Calculated properties

Within r²SCAN with a full core hole, an O atom (of a hydroxyl; neighbours Zn at 2.08 Å (which has 5 O), In at 2.27 Å (6 O), In at 2.32 Å (6 O); H at 0.971 Å; 0.97 Å from the defect) at interstitial H (charge +1; as a hydroxyl; nearest metals Zn at 2.4 Å, In at 2.5 Å, In at 2.8 Å, Ga at 2.9 Å and Zn at 2.9 Å) in a-In–Ga–Zn–O with cation ratio In:Ga:Zn = 1:3:2 (remark: such values missed their lab check; a learned potential made the glass) is found to have an O K-edge XAS onset shift vs. the same atom in the defect-free structure of 2.12 eV and a shift of the intensity-weighted mean energy of the O K-edge absorption vs. the same atom with the defect absent of 0.85 eV.

An O atom (neighbours Ga at 1.91 Å (which has 4 O), Zn at 1.93 Å (4 O), Zn at 2.13 Å (4 O), In at 2.18 Å (3 O); 2.52 Å from the defect) at an O vacancy (charge 0; the missing O was bonded to 3 In and 1 Zn; nearest metals In at 1.3 Å, In at 2.1 Å, Zn at 2.2 Å, In at 2.9 Å and Ga at 3.0 Å) in amorphous InGaZnO4 was studied in r²SCAN with a full core hole (remark: such values missed their lab check; a learned potential made the glass), where its O K-edge XAS onset shift vs. the same atom in the defect-free structure equals 0.01 eV and its shift of the intensity-weighted mean energy of the O K-edge absorption vs. the same atom with the defect absent equals -0.16 eV.